r2SCAN+rVV10 run on monoclinic ordered Sc₀.₁₂₅Ga₀.₈₇₅N (001) surface (space group Cm) finished: surface energy per unit area = 1.92 J/m2
r2SCAN+rVV10 run on cubic ordered Hg₀.₂₅Cd₀.₇₅Te (110) surface (space group P4̄3m) finished: surface energy per unit area = 0.34 J/m2
r²SCAN run on orthorhombic TlCu₂Th₂ (111) surface (space group Cmmm) finished: surface energy per unit area = 1.18 J/m2
r²SCAN run on orthorhombic Nb₂HfB₄ (114) surface (space group Immm) finished: surface energy per unit area = 3.24 J/m2
r²SCAN run on trigonal Ir₂AlO₆ (112̄0) surface (space group P321) finished: surface energy per unit area = 2.18 J/m2
r²SCAN run on orthorhombic Pd₄Sc₃Y₂Si₆ (103) surface (space group Immm) finished: surface energy per unit area = 1.46 J/m2
r2SCAN+rVV10 run on tetragonal Ga₂CuAsTe₂ (100) surface (space group I4̄m2) finished: surface energy per unit area = 0.65 J/m2
r2SCAN+rVV10 run on antiperovskite AlTb₃C (100) surface finished: surface energy per unit area = 1.31 J/m2
r²SCAN run on monoclinic MoTa₁₈Ge₁₁ (110) surface (space group C2) finished: surface energy per unit area = 1.70 J/m2
r2SCAN+rVV10 run on ZnInGaS4 (space group I-4), (121) surface (remark: may be polar) finished: surface energy per unit area = 0.75 J/m2
r²SCAN run on Sr2IrO3 (space group Immm), (001) surface finished: surface energy per unit area = 0.76 J/m2
r²SCAN run on cubic PdMg₁₅S₁₆ (100) surface (space group Im3̄m) finished: surface energy per unit area = 0.50 J/m2
r²SCAN run on orthorhombic TlZr₃O (130) surface (space group Cmcm) finished: surface energy per unit area = 1.35 J/m2
r²SCAN run on orthorhombic Sn₄Y₃ (113) surface (space group Cmcm) finished: surface energy per unit area = 0.86 J/m2
r2SCAN+rVV10 run on orthorhombic ordered GeTe₀.₈S₀.₂ (101) surface (space group Imm2) finished: surface energy per unit area = 0.33 J/m2
GGA-PBEsol run on Lu3Pd2Ga9 (space group Immm), (012) surface finished: surface energy per unit area = 1.19 J/m2